First-principles data

formula; space group; case; functional; remark; density of states within about 0.4 eV of the Fermi level [states/eV per atom]
ZrMoN2; C2/m; -0.8% biaxial strain in the (001) plane; DFT (LDA); doubtful: the average over energy may be far from the value at the Fermi level itself, and can even change the other way; 0.395
RuIrO4; P-421m; -; r²SCAN+rVV10; -; 0.459